Simulation summary

HgAuSI (space group No. 11)
functional: r2SCAN+D4
net spin moment: 0.00 μB per atom

LaSn intermetallic (space group No. 221)
functional: DFT (PBE)
net spin moment: 0.00 μB per atom

SbCH2Cl3 (space group No. 11)
functional: r2SCAN+D4
net spin moment: 0.00 μB per atom

Li2WO4 (lithium tungsten oxide) (space group No. 82)
functional: r2SCAN meta-GGA
net spin moment: 0.00 μB per atom

U2Ru2Sn intermetallic (space group No. 127)
functional: r2SCAN meta-GGA
net spin moment: 0.66 μB per atom

LiNiAs (space group P63/mmc)
functional: DFT (PBE)
net spin moment: 0.00 μB per atom

MoBrF2 (space group No. 141)
functional: r2SCAN+U
net spin moment: 0.00 μB per atom

Li2CrO4 (lithium chromium oxide) (space group No. 31)
functional: r2SCAN meta-GGA
net spin moment: 0.00 μB per atom

MgNi2Co2O5 (magnesium nickel cobalt oxide) (space group No. 166)
functional: r2SCAN+U
net spin moment: 0.00 μB per atom

Li2NpSi2 (lithium neptunium silicide) (space group No. 139)
functional: DFT (PBE)
net spin moment: 0.81 μB per atom

Na2PtP2 (sodium platinum phosphide) (space group No. 63)
functional: DFT (PBE)
net spin moment: 0.00 μB per atom

MnVO4 (space group P-1)
functional: r2SCAN+U
net spin moment: 0.00 μB per atom